First-principles data

[a mean-field microkinetic model on optB88-vdW//rev-vdW-DF2 (worse than guessing on published processes)] Rh-on-Rh(211) thermal ALD with the Rh(C2H4)2(acac) half-cycle followed by the Si2H6 half-cycle, doses: 10 Pa for 2 s then 100 Pa for 10 s, with 5 s purges, acac: acetylacetonate (remark: this model missed its lab check; every site acts as a step edge in the model; the model has no sink for the precursor's carbon, so any that stays limits growth; saturation is unsure, as dense layers rebuild the surface; no growth of Rh, with solid SiC favoured; that may be false, as this functional puts deposition too far uphill): net Rh deposition per ALD cycle at 100 °C = 0.00 atoms/nm², net Rh deposition per ALD cycle at 200 °C = 0.00 atoms/nm², net Rh deposition per ALD cycle at 300 °C = 0.00 atoms/nm², net Rh deposition per ALD cycle at 400 °C = 0.00 atoms/nm²
[a mean-field microkinetic model on r2SCAN+rVV10//rev-vdW-DF2 (worse than guessing on published processes)] Rh(CH2CHCH2)3/purge/SiH3CH3/purge sequence for thermal RhSi ALD on MnP-structured RhSi(011) with Si termination (cell axes b < a < c), doses: 10 Pa for 2 s then 100 Pa for 10 s, with 5 s purges (remark: this model missed its lab check; growth from the precursor alone may be false; the precursor already loosens a ligand as it lands; the model has no sink for the precursor's carbon, so any that stays limits growth; unlimited, CVD-like growth from an endless supply of gas, with solid C favoured): net Rh deposition per ALD cycle at 400 °C = 4.2 atoms/nm², net Si deposition per ALD cycle at 400 °C = 5.5 atoms/nm²